DFT results

Formula  Symmetry  System  Theory  Remark  Result
Ga2BP3N8 (10-10)  R3, no. 146  -  DFT (r2SCAN)  may be polar  specific surface energy 1.9 J m⁻²
orthorhombic calcium hafnate  Pnma, no. 62  gap: G0W0, wavelength: 589, thickness: 500  G0W0@r2SCAN  -  calculated G0W0 band gap to which the spectrum is shifted 6.91 eV